According to LC-ωPBE, BaCuCoF6 (C2) (remark: doubtful) has a calculated largest spacing between adjacent energy levels near the Fermi level of 8.827 eV.
At the HSE06 level, the (100) surface of BaAu3Si (I4mm) (7.0 Å film) shows a calculated bandgap energy of 0.0 eV.
According to r2SCAN, Bi at the Zr position (6-fold site) in Zr<sub>3</sub>Ge<sub>2</sub>SiN<sub>8</sub> (Imm2, #44) (1/6 substitution) (remark: doubtful: it relaxed to a cell whose proportions differ from the given one's by over 8%) has a substitution energy E<sub>sub</sub> of 6.6 eV.
According to PBEsol, BaSn<sub>2</sub>Te<sub>3</sub> (P-3m1, #164) (remark: without LO-TO splitting) has a highest optical phonon frequency at Γ of 133 cm⁻¹.
According to r2SCAN, a sheet of W2S2SeTe (Cm) (2 layers) has a m<sub>h</sub>* (harmonic average over directions) of 2.201 m₀.
At the r2SCAN level, vacancy-ordered double perovskite K<sub>2</sub>TiCl<sub>6</sub>(111) (Fm-3m, #225) (5.6 Å slab) shows an electron affinity of 4.6 eV.
According to r2SCAN, CaIr<sub>2</sub>SiGe(100) (P4/nmm, #129) (8.3 Å slab) has a calculated bandgap energy of 0.0 eV.
According to LDA, Na<sub>9</sub>Li<sub>6</sub>Mg (R3m, #160) (closely spaced dopants) has a N(E) within ~0.4 eV of E<sub>F</sub> of 0.475 states/eV per atom.
According to r2SCAN, Hf2PtSi2 (P4/mbm) has a calculated bandgap energy of 0.0 eV.
According to PBEsol, MnAu<sub>3</sub>(0001) (P6<sub>3</sub>/mmc, #194) (9.4 Å slab) (remark: not the ground state) has a calculated bandgap energy of 0.0 eV.
At the HLE17 level, CsRbPtC<sub>2</sub> (P3m1, #156) shows a CBM effective mass of 0.51 m₀.
At the WC level, TaMo<sub>6</sub>(11-20) (R-3, #148) (5.9 Å slab) shows a calculated bandgap energy of 0.0 eV.
At the ωB97X level, IrBiSb (P-1) shows a calculated largest spacing between adjacent energy levels near the Fermi level of 4.590 eV and a calculated HOMO-LUMO gap of 4.590 eV.
At the LDA level, MgAu<sub>2</sub>Ga(10-10) (P6<sub>3</sub>/mmc, #194) (7.6 Å slab) (remark: doubtful: it includes the strain energy of another functional's geometry) shows a specific surface energy of 1.6 J/m^2.
According to optB86b-vdW, Ru at the In position in InTe-II (1/16 substitution) (remark: doubtful: it includes the strain energy of another functional's geometry) has a substitution energy E<sub>sub</sub> of 0.8 eV.
According to LDA, SrMgPtGa<sub>2</sub>(100) (Imm2, #44) (8.7 Å slab) (remark: doubtful: it includes the strain energy of another functional's geometry) has a specific surface energy of 1.1 J/m^2.